Computed values

With DFT (r2SCAN), we obtain for Na₅KO₃ [I-4m2, tetragonal] a net magnetic moment μ of 0.00 Bohr magnetons per atom.

With DFT (PBE), we obtain for Fe₂ErB₂ [I4/mmm, tetragonal] (remark: 4f moments left out) a net magnetic moment μ of 0.00 Bohr magnetons per atom.

With optB86b-vdW, we obtain for TlOF [P6₃mc, hexagonal] a net magnetic moment μ of 0.00 Bohr magnetons per atom.

Calculations on VNa₂O₂ [P-3m1, trigonal] with DFT (r2SCAN) yield a net magnetic moment μ of 0.00 Bohr magnetons per atom.

Calculations on Al₂VO₆H₃ [P2₁2₁2₁, orthorhombic] with r2SCAN+U+rVV10 (remark: the magnetic order is undecided) yield a net magnetic moment μ of 0.00 Bohr magnetons per atom.

With DFT (r2SCAN), we obtain for MgP₂ [Pa-3, cubic] a net magnetic moment μ of 0.00 Bohr magnetons per atom.

With DFT (r2SCAN), we obtain for Ca2HIO6 [P1] a net magnetic moment μ of 0.00 Bohr magnetons per atom.

Calculations on rhombohedral Bi₂Te₃ with r2SCAN+D4 yield a net magnetic moment μ of 0.00 Bohr magnetons per atom.